Simulation summary

Compound, Case, Functional, Remark, "Zr 3d5/2 core-level binding energy (CLBE, from the surface's pre-adsorption vacuum level, aligned to one measured peak) [eV]"
hydroxylated monoclinic ZrO2(-111) surface (4.5 bridging OH/nm²), "Zr atom (in C9H17N2O3Zr; bonded to 2 N and 5 C, and to 2 O of the surface) of the adsorbed product of the step O-Zr(C5H5)(NMe2)2* + O3 → O-Zr(C5H5)(NMe2)(NMeCH2-OOOH)* (earlier: ZrCp(NMe2)3 binds at O-H and loses NMe2 as HNMe2), adsorption density 0.75 nm⁻²", HSE06 ΔSCF on r²SCAN+rVV10 geometries, "its lab check passed, but had no case like this; its calibration, in a metal, may not carry over; the product may have lower forms; less sure for a transition metal in a compound", 185.68